Calculated properties

crystal & symmetry & theory & result \\
\hline
KCrP2O7 & P21/c & HSE06 & calculated minimum direct band gap 5.30 eV \\
Ti3As2 & Pnma & r2SCAN & ρλ figure of merit along the worst transport axis 46.6 ×10⁻¹⁶ Ω m² \\
LaCuAgZn3 & P-6m2 & r2SCAN & DOS at E_F 0.49 per eV per atom \\
monoclinic KSO2Cl & P21 & r2SCAN & size of the S NMR quadrupolar coupling C_Q 30.1 MHz; highest-frequency S NQR line 15.9 MHz; V_zz at the Cl nucleus 12.1 ×10²¹ V/m²; Cl quadrupolar asymmetry parameter η_Q 0.11; size of the Cl NMR quadrupolar coupling C_Q 23.9 MHz; highest-frequency Cl NQR line 12.0 MHz \\
Cs2Hg6S7 & P42nm & r2SCAN+rVV10 shifted to the HSE06 gap & calculated energy difference ΔE (absorption onset minus band gap) 0.05 eV; photon energy hν at the 10 per micron onset of direct absorption 2.75 eV; absorption coefficient at 589 nm from direct transitions 5.6 per μm; ideal PCE at 0.5 μm absorber thickness (direct transitions only) 28.8 % \\
monoclinic Cu2ZnGeTeS3 & Cm & r2SCAN & elastic stiffness C11 132 GPa; elastic stiffness C12 33.1 GPa; elastic stiffness C13 59.4 GPa; elastic stiffness C22 118 GPa; elastic stiffness C23 60.1 GPa; elastic stiffness C33 102 GPa \\
tetragonal CuAmOSe & P4/nmm & r2SCAN & nearest-neighbour Am–O distance 2.32 angstrom; nearest-neighbour Cu–Se distance 2.49 angstrom \\
trigonal HfZr2Mn8Al & P3m1 & r2SCAN & V_zz at the Hf nucleus -8.18 ×10²¹ V/m²; Hf quadrupolar asymmetry parameter η_Q 0.42; size of the Hf NMR quadrupolar coupling C_Q 666 MHz; highest-frequency Hf NQR line 140 MHz; V_zz at the Al nucleus -1.10 ×10²¹ V/m²; Al quadrupolar asymmetry parameter η_Q 0.82 \\